First-principles data

[r2SCAN ΔSCF] amorphous In-Ga-Zn-O (In:Ga:Zn = 3:1:2), O atom (neighbours Ga at 1.89 Å (which has 4 O), Ga at 1.90 Å (3 O), Zn at 2.05 Å (4 O), Zn at 2.37 Å (4 O); 2.36 Å from the defect) at an O vacancy (charge 0; the missing O was bonded to 1 In, 1 Ga and 2 Zn; nearest metals Ga at 1.7 Å, In at 1.9 Å, Zn at 2.4 Å, Zn at 2.9 Å and Zn at 2.9 Å) (remark: not checked against measurements; a learned potential made the glass; includes a lasting rearrangement of the glass): O 1s binding energy relative to the average for oxygen in the defect-free film = 0.61 eV
[RPBE ΔSCF on r2SCAN+rVV10 geometries] clean TiN(100) surface, O atom (bonded to S, and to Ti of the surface) of intact adsorbed MeSO3H, surface coverage 0.86 nm⁻² (remark: not checked against measurements; at best metastable, as a reacted form is lower): core-level O 1s binding-energy shift (relative to O bonded to S in gaseous MeSO3H, after adding the adsorbate-free surface's work function) = -1.77 eV
[LAK ΔSCF on r2SCAN geometries] amorphous InGaZnO4, O atom (neighbours Ga at 1.85 Å (which has 5 O), Ga at 1.89 Å (5 O), Zn at 1.92 Å (5 O); 3.03 Å from the defect) at an O vacancy holding two H (charge 0; as two H on metals; the missing O was bonded to 1 Ga and 2 Zn; nearest metals Zn at 1.5 Å, Zn at 2.7 Å, Zn at 2.8 Å, Zn at 3.5 Å and Ga at 3.5 Å) (remark: not checked against measurements; a learned potential made the glass; the structure isn't a minimum in HSE06; includes a lasting rearrangement of the glass): O 1s binding energy relative to the average for oxygen in the defect-free film = -0.30 eV
[r2SCAN ΔSCF on r2SCAN+rVV10 geometries] beta-Si3N4 (0001) (clean surface), O atom (bonded to O, and to Si of the surface) of intact adsorbed O2, surface coverage 0.67 nm⁻² (remark: not checked against measurements; the surface is metastable, as it has a lower form; at best metastable, as a reacted form is lower; less sure, as electrons probably drifted into a level that the hole pulls down): O 1s XPS peak shift in binding energy, referenced to O with 2 bonded H neighbours in H2O vapour = -2.82 eV, O 1s final-state shift (screening part only) vs. O bonded to 2 H in H2O(g) = -4.29 eV
[r2SCAN ΔSCF on r2SCAN+rVV10 geometries] CH3-terminated amorphous SiO2 (4.1 Si-CH3 nm⁻²), O atom (in C5H8O2; bonded to H and C) of reacted acetylacetone (enol) (turned into C6H11O2 (with CH3 from the slab, on Si)), surface coverage 0.69 nm⁻² (remark: not checked against measurements; one small patch, and a learned potential made the glass; other products may be lower): core-level O 1s binding-energy shift (relative to O bonded to H and C in gaseous Hacac) = -1.15 eV, initial-state part of the O 1s shift (relative to O bonded to H and C in gaseous Hacac) = -1.02 eV, final-state (screening) part of the O 1s shift (relative to O bonded to H and C in gaseous Hacac) = -0.13 eV
[PBEsol ΔSCF on HSE06 geometries] (001)Si/SiO2 structure, O atom (bonded to 2 Si at 1.60 Å with an angle of 152°; 3.9 Å from the defect's centre; 2.6 Å into the amorphous SiO2 from the interface) at an O vacancy (charge 0; 3.9 Å into the amorphous SiO2 from the interface) in a stack (remark: atoms' shifts narrowly missed their lab check; one small model of the interface): O 1s core-level shift with respect to the mean binding energy in the interior of a-SiO2 without the defect = -0.35 eV, initial-state O 1s CLS vs. the mean line of the defect-free a-SiO2 interior = -0.13 eV, core-hole relaxation contribution to the O 1s chemical shift vs. the defect-free a-SiO2 interior average = -0.22 eV
[LAK ΔSCF on r2SCAN geometries] amorphous In-Ga-Zn-O (In:Ga:Zn = 5:1:3), O atom (of a hydroxyl; neighbours Ga at 1.89 Å (which has 4 O), In at 2.16 Å (6 O); H at 1.010 Å; 1.01 Å from the defect) at interstitial H (charge -1; as a hydroxyl; nearest metals Ga at 2.4 Å, Ga at 2.5 Å, In at 2.6 Å, Zn at 3.0 Å and In at 3.1 Å) (remark: a learned potential made the glass; it may ionize in a larger cell; metals trap two of the electrons, and in HSE06 such forms are almost never as stable as charge +1; includes a lasting rearrangement of the glass; without the cell's charged background, about 0.2 eV higher per unit of positive charge): O 1s binding energy relative to the average for oxygen in the defect-free film = 1.75 eV
[LAK ΔSCF on r2SCAN geometries] amorphous In-Ga oxide (In:Ga = 1:1), O atom (of those within 4 Å) whose 1s level changes most at an O vacancy holding one H (charge -1; with two electrons trapped on metals) (remark: not checked against measurements; a learned potential made the glass; without the cell's charged background, about 0.2 eV higher per unit of positive charge; some sites may ionize in a larger cell; most sites are probably less stable than at charge +1): site-averaged O 1s CLS (10 sites, site BE minus mean O BE in the defect-free film) = -0.52 eV, Eb(O 1s, lowest of 10 sites) − Eb(O 1s, defect-free film mean) = -0.97 eV, highest of 10 site-resolved oxygen 1s binding-energy shifts, with the oxygen mean in the defect-free film taken as zero = 0.01 eV